Simulation summary

Compound, Space group, Method, Remark, Result
InScS3, #36, r²SCAN+rVV10, -, lattice thermal conductivity along a at 300 K by the Boltzmann equation in r2SCAN 8.15 W/(m K); lattice thermal conductivity along b at 300 K by the Boltzmann equation in r2SCAN 1.40 W/(m K); lattice thermal conductivity along c at 300 K by the Boltzmann equation in r2SCAN 5.92 W/(m K); free path beyond which half of the heat is carried at 300 K by the Boltzmann equation in r2SCAN 59.0 nm; mean lattice thermal conductivity with one isotope of each element at 300 K by the Boltzmann equation in r2SCAN 5.17 W/(m K); share of the heat-carrying phonons' scattering that is by four-phonon collisions at 300 K by the Boltzmann equation in r2SCAN 11.6 %
ScEr3S6, #11, r²SCAN+rVV10, -, lattice thermal conductivity along a at 300 K by the Boltzmann equation in r2SCAN 2.94 W/(m K); lattice thermal conductivity along b at 300 K by the Boltzmann equation in r2SCAN 4.79 W/(m K); lattice thermal conductivity along c at 300 K by the Boltzmann equation in r2SCAN 2.77 W/(m K); free path beyond which half of the heat is carried at 300 K by the Boltzmann equation in r2SCAN 42.3 nm; mean lattice thermal conductivity with one isotope of each element at 300 K by the Boltzmann equation in r2SCAN 3.51 W/(m K); share of the heat-carrying phonons' scattering that is by four-phonon collisions at 300 K by the Boltzmann equation in r2SCAN 4.5 %
FeBaTeO6, #5, r2SCAN meta-GGA, without scattering by spins, lattice thermal conductivity along a at 300 K by the Boltzmann equation in r2SCAN 6.33 W/(m K); lattice thermal conductivity along b at 300 K by the Boltzmann equation in r2SCAN 5.79 W/(m K); lattice thermal conductivity along c at 300 K by the Boltzmann equation in r2SCAN 3.96 W/(m K); mean lattice thermal conductivity with one isotope of each element at 300 K by the Boltzmann equation in r2SCAN 5.39 W/(m K); lattice thermal conductivity in its best direction at 300 K by the Boltzmann equation in r2SCAN 6.33 W/(m K)
HfCdO3, #62, r2SCAN meta-GGA, -, lattice thermal conductivity along a at 300 K by the Boltzmann equation in r2SCAN 3.55 W/(m K); lattice thermal conductivity along b at 300 K by the Boltzmann equation in r2SCAN 3.73 W/(m K); lattice thermal conductivity along c at 300 K by the Boltzmann equation in r2SCAN 3.59 W/(m K); free path beyond which half of the heat is carried at 300 K by the Boltzmann equation in r2SCAN 10.0 nm; mean lattice thermal conductivity with one isotope of each element at 300 K by the Boltzmann equation in r2SCAN 3.65 W/(m K); share of the heat-carrying phonons' scattering that is by four-phonon collisions at 300 K by the Boltzmann equation in r2SCAN 21.1 %